Sc2HfZrAs4 (P2/m)
functional: DFT-r2SCAN
mean interband ε2 from 800 to 2500 nm: 8.2

CrPd12Al3 (P4/mmm)
functional: DFT-r2SCAN
volume: 14.6 Å³/atom

BaPd₆Si₄ (P6̄m2)
functional: DFT-r2SCAN
states at the Fermi level: 0.35 per eV per atom

CsMnGaF₆ (Imma)
functional: r²SCAN+U
nearest neighbours (Ga–F): 1.87 Å
nearest neighbours (Mn–F): 2.07 Å
nearest neighbours (Cs–F): 3.08 Å

Sc₃ZrAu₄ (R3̄m)
functional: DFT-r2SCAN
shear modulus: 32.7 GPa
Young's modulus: 89.9 GPa
Poisson ratio: 0.38
density: 10.8 g/cm³
hydrostatic bulk modulus: 120 GPa
universal anisotropy index: 0.64

ordered Zr₀.₅Ti₀.₅Zn₂ (F4̄3m)
functional: DFT-r2SCAN
nearest neighbours (Zn–Zn): 2.55 Å
nearest neighbours (Ti–Zn): 2.99 Å
nearest neighbours (Zr–Zn): 2.99 Å

K2V3Br8 (C2/m)
functional: r²SCAN+U+rVV10
magnetic moment: 0.23 μB/atom

La₃Ir₂Ga₄ (C2/m)
functional: DFT-r2SCAN
permittivity at 633 nm (ε1): -4.6
permittivity at 633 nm (ε2): 14